Calculations on TiNiGe in No. 62 (under an applied pressure of 3 GPa) with r²SCAN yield a theoretical VBM–CBM gap of 0.00 eV.